[r2SCAN] La5Cu4P4O4Cl2 in I4/mmm: shear modulus = 44.3 GPa, Young's modulus = 113 GPa, Poisson ratio = 0.28, density = 5.94 g/cm³, hydrostatic bulk modulus = 84.4 GPa, universal anisotropy index = 0.44
[r2SCAN] Nd4Cu2O7 in C2/m: shear modulus = 50.2 GPa, Young's modulus = 133 GPa, Poisson ratio = 0.32, density = 7.04 g/cm³, hydrostatic bulk modulus = 123 GPa, universal anisotropy index = 0.99
[r2SCAN] Zr2WAl3 in R-3m: shear modulus = 95.2 GPa, Young's modulus = 235 GPa, Poisson ratio = 0.23, density = 6.92 g/cm³, hydrostatic bulk modulus = 146 GPa, universal anisotropy index = 0.10
[r2SCAN] Sc6Ge2Te3S in C2/m: shear modulus = 50.0 GPa, Young's modulus = 123 GPa, Poisson ratio = 0.23, density = 5.06 g/cm³, hydrostatic bulk modulus = 76.0 GPa, universal anisotropy index = 0.45
[r²SCAN+rVV10] C14H12CoF2O6 in P21/c: shear modulus = 7.3 GPa, Young's modulus = 19.3 GPa, Poisson ratio = 0.33, density = 1.83 g/cm³, hydrostatic bulk modulus = 16.4 GPa, universal anisotropy index = 2.7
[r2SCAN] Y2Ga7 in P-3m1: shear modulus = 32.3 GPa, Young's modulus = 85.4 GPa, Poisson ratio = 0.32, density = 6.51 g/cm³, hydrostatic bulk modulus = 78.4 GPa, universal anisotropy index = 2.0
[r2SCAN] Au2NiAl in P4mm: shear modulus = 33.4 GPa, Young's modulus = 93.7 GPa, Poisson ratio = 0.40, density = 13.5 g/cm³, hydrostatic bulk modulus = 160 GPa, universal anisotropy index = 3.6
[r2SCAN] Dy4RhIn in F-43m: shear modulus = 33.8 GPa, Young's modulus = 86.8 GPa, Poisson ratio = 0.28, density = 9.21 g/cm³, hydrostatic bulk modulus = 66.9 GPa, universal anisotropy index = 0.00
[r²SCAN+rVV10] Y8CP3Te4 in R-3m: shear modulus = 54.5 GPa, Young's modulus = 134 GPa, Poisson ratio = 0.23, density = 5.54 g/cm³, hydrostatic bulk modulus = 81.6 GPa, universal anisotropy index = 0.50
[r2SCAN] Ti8PdAg3 in P4/mmm: shear modulus = 51.9 GPa, Young's modulus = 137 GPa, Poisson ratio = 0.32, density = 6.69 g/cm³, hydrostatic bulk modulus = 127 GPa, universal anisotropy index = 1.8
[r²SCAN+rVV10] Au2SnS3 in Cmc21: shear modulus = 9.6 GPa, Young's modulus = 25.3 GPa, Poisson ratio = 0.32, density = 6.77 g/cm³, hydrostatic bulk modulus = 20.3 GPa, universal anisotropy index = 2.1
[r2SCAN] YbZn11 in I41/amd: shear modulus = 54.3 GPa, Young's modulus = 135 GPa, Poisson ratio = 0.25, density = 8.08 g/cm³, hydrostatic bulk modulus = 89.5 GPa, universal anisotropy index = 0.09
[r²SCAN+U] KCoAsO4 in R-3: shear modulus = 28.9 GPa, Young's modulus = 75.7 GPa, Poisson ratio = 0.31, density = 3.73 g/cm³, hydrostatic bulk modulus = 66.7 GPa, universal anisotropy index = 0.85
[r2SCAN] CrFeCoSi in F-43m: shear modulus = 95.9 GPa, Young's modulus = 255 GPa, Poisson ratio = 0.33, density = 7.50 g/cm³, hydrostatic bulk modulus = 249 GPa, universal anisotropy index = 3.0
[r2SCAN] Zr2AgZn2 in P4/mbm: shear modulus = 52.4 GPa, Young's modulus = 137 GPa, Poisson ratio = 0.30, density = 7.63 g/cm³, hydrostatic bulk modulus = 115 GPa, universal anisotropy index = 1.7
[r2SCAN] CaPd4Al8 in I4/mmm: shear modulus = 74.4 GPa, Young's modulus = 186 GPa, Poisson ratio = 0.25, density = 5.39 g/cm³, hydrostatic bulk modulus = 124 GPa, universal anisotropy index = 0.17
[r²SCAN+rVV10] CaSc4Sb5 in Immm: shear modulus = 31.9 GPa, Young's modulus = 82.1 GPa, Poisson ratio = 0.29, density = 5.23 g/cm³, hydrostatic bulk modulus = 64.4 GPa, universal anisotropy index = 1.9
[r2SCAN] Sr4Nb2O9 in P63/m: shear modulus = 43.3 GPa, Young's modulus = 113 GPa, Poisson ratio = 0.30, density = 4.80 g/cm³, hydrostatic bulk modulus = 90.0 GPa, universal anisotropy index = 0.19
[r2SCAN] La2AuIn in Fm-3m: shear modulus = 13.9 GPa, Young's modulus = 38.6 GPa, Poisson ratio = 0.39, density = 8.35 g/cm³, hydrostatic bulk modulus = 57.2 GPa, universal anisotropy index = 0.23
[r2SCAN] Ti3Ni2Ir2 in C2/m: shear modulus = 70.3 GPa, Young's modulus = 190 GPa, Poisson ratio = 0.35, density = 11.1 g/cm³, hydrostatic bulk modulus = 210 GPa, universal anisotropy index = 1.1
[r2SCAN] TiTaW4 in Cmmm: shear modulus = 98.3 GPa, Young's modulus = 261 GPa, Poisson ratio = 0.33, density = 16.5 g/cm³, hydrostatic bulk modulus = 252 GPa, universal anisotropy index = 0.14
[r2SCAN] TiRuAl in Cmcm: shear modulus = 96.4 GPa, Young's modulus = 245 GPa, Poisson ratio = 0.27, density = 6.64 g/cm³, hydrostatic bulk modulus = 175 GPa, universal anisotropy index = 0.39
[r2SCAN] Ba5Ga5Bi in P-6m2: shear modulus = 21.7 GPa, Young's modulus = 53.0 GPa, Poisson ratio = 0.22, density = 5.98 g/cm³, hydrostatic bulk modulus = 31.7 GPa, universal anisotropy index = 0.10
[r2SCAN] CdSiAsP in I212121: shear modulus = 38.2 GPa, Young's modulus = 98.1 GPa, Poisson ratio = 0.28, density = 4.54 g/cm³, hydrostatic bulk modulus = 75.0 GPa, universal anisotropy index = 0.73